Calculated properties

a free-standing (010) film of 6 cation layers cut from antipolar orthorhombic (Pbca) HfO2, indexed on a 10.0 × 5.2 × 5.0 Å cell, at +3% biaxial strain, bare | r2SCAN+rVV10 (remark: this method missed its lab check) | Δd_1,2/d_bulk (cation layers counted from the surface, average of both surfaces) -1.3 % | Δd_2,3/d_bulk (cation layers counted from the surface, average of both surfaces) 3.4 % | Δd_3,4/d_bulk (cation layers counted from the surface, average of both surfaces) -0.4 %
HfBr₄(s), molecular crystal, space group Pa-3, 8 formula units per primitive cell, hypothetical packing copied from the Ti analogue | r2SCAN+rVV10//rev-vdW-DF2 (remark: the same calculation in rev-vdW-DF2 missed its lab check on differences between like compounds; the real compound may be bridged, and far less volatile) | sublimation energy excluding zero-point and thermal contributions 61.9 kJ/mol | molar sublimation enthalpy Δ_subH_m(298 K) 56.9 kJ/mol
decomposition of surface-bound Si₂H₆ to 2 surface-bound SiH₃ fragments on the Cu(111) facet | optB88-vdW//rev-vdW-DF2 (remark: the same calculation in rev-vdW-DF2 missed its lab check; an adsorbate has partly split; it probably has a faster way to split) | forward activation barrier from the adsorbed reactant 0.05 eV
YAl3N4 in Cm, Fe on Y's site, an ordered alloy | r2SCAN with HSE06 band edges (remark: this method missed its lab check) | most positive stable charge state 2 e | lowest thermodynamically stable charge state -1 e
amorphous indium gallium zinc oxide with an atomic ratio of In:Ga:Zn = 5:1:3, Zn atom (bonded to 4 O; 3.81 Å from the defect) at an O vacancy holding one H (charge +1; as H on metal; the missing O was bonded to 3 In and 1 Ga; nearest metals Ga at 1.8 Å, In at 2.2 Å, In at 2.3 Å, In at 2.3 Å and In at 3.4 Å) | r²SCAN (remark: such values missed their lab check; a learned potential made the glass; the sign means little, as η is near 1) | ⁶⁷Zn quadrupolar coupling constant C_Q 12.7 MHz | asymmetry parameter of the nuclear quadrupole interaction 0.91
organosilicate glass (SiCOH) with 25% of its bridges as Si-CH₂-Si (Si₃₂C₁₆O₄₈H₃₂ model), reaction Si-C + HCl → Si-Cl + H-C of one molecule with one Si-C bond, scissile bond of 1.9 Å chosen to give a low-energy product, attacked Si center bearing 1 O and 3 C, departing C bearing 2 H and 2 Si, angled 108°, 109° and 117° from that bond | r2SCAN+rVV10 (remark: the glass is a bond-switching model) | zero-point vibrational energy correction for the pre-reactive complex with respect to the separated molecule and glass 0.07 eV | zero-point energy correction to the transition-state energy relative to the free gas and the empty glass -0.02 eV | change in zero-point energy on reaction (from the free molecule and the empty glass) 0.15 eV
In-Zn-O in the amorphous phase (In:Zn at. ratio 2:1), Zn atom (bonded to 4 O; 3.04 Å from the defect) at interstitial H (charge -1; as H on metal; nearest metals Zn at 1.7 Å, In at 1.8 Å, Zn at 3.0 Å, In at 3.2 Å and In at 3.3 Å) | HSE06 on r2SCAN geometries (remark: such values missed their lab check; a learned potential made the glass; usually not the lowest form at this charge; the sign means little, as η is near 1) | ⁶⁷Zn quadrupolar coupling constant C_Q 25.5 MHz
wurtzite GaN co-doped with Ca (8.33% of cation sites) and Zr (8.33% of cation sites), stress-free, single Ga₄₀Ca₄Zr₄N₄₈ special quasirandom structure, collective polarization reversal through the hexagonal-BN-like intermediate | GGA-PBEsol (remark: the same calculation in r2SCAN+rVV10 missed its lab check; real films switch at far lower fields) | intrinsic coercive field from the maximum slope of the switching path, forward 29.4 MV/cm | intrinsic Ec from the steepest slope of the path (backward) 26.5 MV/cm
amorphous In2O3, O atom (bonded to 4 In at 2.11 to 2.24 Å), defect-free, quenched sample 2 | HSE06 on r2SCAN geometries (remark: such values missed their lab check; a learned potential made the glass) | nuclear quadrupole coupling constant C_Q of ¹⁷O 2.71 MHz
process SO₂F(g) + e⁻ → SOF(g) + O⁺(g) + 2e⁻ | B2GP-PLYP-D3(BJ)//ωB97X-D3(BJ) (remark: not checked against measurements) | thermochemical threshold at 0 K 17.20 eV
InGaZnO₄ with an amorphous structure, nearest metal to an H on metal at an O vacancy holding two H (charge +2) | LAK on r2SCAN geometries (remark: such values missed their lab check, which had only other elements; a learned potential made the glass; some sites aren't minima in HSE06) | ¹¹⁵In C_Q magnitude (mean of 4 In sites) 308 MHz | smallest absolute ¹¹⁵In quadrupole coupling constant C_Q among 4 sites where the atom is In 137 MHz | ¹¹⁵In C_Q magnitude (max. of 4 In sites) 523 MHz | 1σ spread in the magnitude of C_Q(¹¹⁵In) across 4 In sites 189 MHz
the reaction SiH2OC(CH3)(CHC(CH3)(O))* → SiHOC(CH3)(CHC(CH3)(O))* + H* on Si-terminated MnP-type RhSi(011) (axes b < a < c) | optB88-vdW//rev-vdW-DF2 (remark: the same calculation in rev-vdW-DF2 missed its lab check) | forward activation barrier from the adsorbed reactant 0.26 eV
Chevrel-phase YMo6S8 in R-3, r2SCAN structure | HSE06 + Boltzmann transport with a constant mean free path (remark: the same calculation in r2SCAN missed its lab check; so anisotropic that a polycrystal's value can lie far from the mean) | Hall carrier concentration nH at 295 K (from the magnitude of the mean RH) 0.369 ×10²² cm⁻³ | Hall mobility at 295 K divided by the mean free path in nm 3.54 cm²/(V s)
amorphous indium gallium zinc oxide with an atomic ratio of In:Ga:Zn = 1:2:1, O atom (bonded to 1 In and 2 Ga; 1.60 Å from the defect) at interstitial H (charge -1; as a hydroxyl; nearest metals Ga at 2.3 Å, In at 2.5 Å, Ga at 2.6 Å, In at 2.8 Å and Ga at 2.9 Å) | r²SCAN (remark: such values missed their lab check; a learned potential made the glass; it may ionize in a larger cell; metals trap two of the electrons, and in HSE06 such forms are almost never as stable as charge +1; includes a lasting rearrangement of the glass) | nuclear quadrupole coupling constant C_Q of ¹⁷O 4.59 MHz | asymmetry parameter of the nuclear quadrupole interaction 0.08
gaseous tetraethoxotitanium (Ti(OEt)4), O atom (bonded to C and Ti; one of 4 alike), in the isolated-molecule limit | r2SCAN ΔSCF on r2SCAN+rVV10 geometries | binding energy Eb of the oxygen 1s level with respect to the vacuum level on a scale anchored to one measured peak 536.58 eV | ΔEB(O 1s) relative to O bound to 2 H in H₂O(g) -3.31 eV | O 1s CLS in the initial-state approximation, relative to O bonded to 2 H in an isolated H₂O molecule -0.58 eV | O 1s final-state shift (screening part only) vs. O bonded to 2 H in H₂O(g) -2.73 eV
gas-phase reaction HfI(NMe2)3 → Hf(NMe2)3 + I | a collision-limit estimate on r2SCAN-D4//PBE0-D3(BJ) (remark: not checked against measurements) | upper-limit estimate of log10(k∞ / s⁻¹) at T = 200 °C -26.7 | upper-limit estimate of log10(k∞ / s⁻¹) at T = 300 °C -19.1 | upper-limit estimate of log10(k∞ / s⁻¹) at T = 400 °C -13.7
rutile-structured SnO₂ (110) surface without adsorbates, etch step CH3F(g) → CH3 (on 1 O) + F (on 1 Sn) (CH3F breaking its C-F bond), 1.29 nm² supercell | r2SCAN+rVV10 (remark: sensitive to the slab's thickness; charges from the smooth valence density) | Σq_Bader (gas-derived atoms, TS) -0.05 e | overall Bader (AIM) charge on the atoms of gas-phase origin with the products adsorbed on the surface -0.11 e
Pd in place of one Sc atom 2.6 Å below the Al/Sc-terminated Al3Sc(111) surface | rev-vdW-DF2 | height h of Pd above the top atoms of the bare surface -2.82 Å | shift of Pd from its lattice site 0.40 Å | distance between Pd and the closest Al atom 2.61 Å | Bader charge of the palladium atom -1.71 e | maximum relaxation distance of any host atom 0.17 Å
YF₃ (010), reaction Y(CH3)* + F* + Al(CH3)3(g) → Y(CH3)2* + AlF(CH3)2(g) at a top Y atom (originally bonded to 8 F), surface unit cell of 1.66 nm² | RPBE//r2SCAN+rVV10 (remark: not checked against measurements) | reaction energy of ligand uptake 0.98 eV
Re(0001) with adsorbed SiCl₄ and no other surface species or termination layer, coverage 0.95 × 10¹⁴ cm⁻², molecular state | r2SCAN+rVV10 (remark: this method missed its lab check; at best metastable, as a reacted form is lower in r2SCAN+rVV10) | adsorbate binding energy Eb (more negative = stronger binding) -0.81 eV
NH₂ on the fully Si–Cl terminated Si(111) surface, coverage 0.87 × 10¹⁴ cm⁻², molecular state | rev-vdW-DF2//r2SCAN+rVV10 (remark: not checked against measurements; distant slab atoms move, so it may depend on the cell's size; at best metastable, as a reacted form is lower in r2SCAN+rVV10) | adsorbate binding energy Eb (more negative = stronger binding) -1.33 eV
dissociation of adsorbed SiCl₃CH₃ into adsorbed CH₃ and SiCl₃ on the Si-terminated NiSi₂(111) surface | r2SCAN+rVV10//rev-vdW-DF2 (remark: not checked against measurements) | reaction energy relative to isolated adsorbed species, without coadsorbate interactions -0.94 eV
net process consuming one MoF₅(g) and 5/6 B₂H₆(g) and releasing 5/3 BF₃(g) and 5/2 H₂(g) per atom of solid Mo deposited | rev-vdW-DF2 (remark: this method missed its lab check, putting depositions too far uphill) | electronic reaction energy ΔEr -4.59 eV | reaction free energy at 200 °C with each gas at 1 bar -5.95 eV | reaction free energy at 300 °C with each gas at 1 bar -6.18 eV | reaction free energy at 400 °C with each gas at 1 bar -6.42 eV
aqueous cleavage of the Si-N bond of Si(NHSiH3)2F-NHSiH3 (a cluster model of silicon nitride) by water (helped by NH4⁺), plus 3 explicit H2O, etchant conc. 1 M, proceeding associatively | ωB97M-V/SMD//B3LYP-D4 (remark: this method missed its lab check; in ωB97M-V/SMD it lies below a neighboring minimum, so is no barrier from that side) | G(TS2) − G(separated reactants) for H transfer at 25 °C 68.5 kJ/mol | ΔG(separated reactants → TS3) at 25 °C with 2 H transfers in TS3 64.0 kJ/mol